Simulation summary

[TASK] C on O's site near the interface of amorphous HfO2 on amorphous InGaZn4O7, 0.2 Å into the amorphous HfO2 from interface 1 (remark: one site in one model; shallow levels aren't counted; includes a wider rearrangement of the stack; its depth differs with its charge): q(E_F = E_VBM), a-InGaZn₄O₇ = 6 e, stable charge state with the Fermi level at the conduction band minimum of a-InGaZn₄O₇ = 0.00 e
[DFT-r2SCAN] W on Zn's site with added H near the interface of amorphous Al2O3 on amorphous InGaZn4O7, 0.0 Å into the amorphous Al2O3 from interface 1 (remark: one site in one model; shallow levels aren't counted; the passivant doesn't stay bonded at the defect; its depth differs with its charge): q(E_F = E_VBM), a-InGaZn₄O₇ = 5 e, stable charge state with the Fermi level at the conduction band minimum of a-InGaZn₄O₇ = 4 e